DFT results

With GGA-PBEsol, we obtain for TiSiO4 in F-43m (started as F-43m) a G_VRH of 25.58 GPa, a VRH Young's modulus of 71.48 GPa, a c11 of 138.6 GPa, a c12 of 104.6 GPa and a c44 of 33.68 GPa. Calculations on Al₃As₂Sb in No. 44 with MACE-MPA-0 (machine-learned potential) (remark: without LO-TO splitting) yield a highest phonon wavenumber at q = 0 (without LO–TO splitting) of 325 1/cm. With GGA-PBE, we obtain for Zr3TiO8 in I-42m a ρ of 5.494 g/cc, an average distance from each atom to its closest neighbor of 1.991 Å, a lattice parameter a of 5.073 Å, a c-axis lattice parameter of 10.56 Å and a mean first-shell distance at the Zr site of 2.141 Å. With PBE+D3, we obtain for beta-tin elemental silicon in No. 141 a lowest ω_opt(Γ) (< 0 if imaginary) of 131.4 1/cm.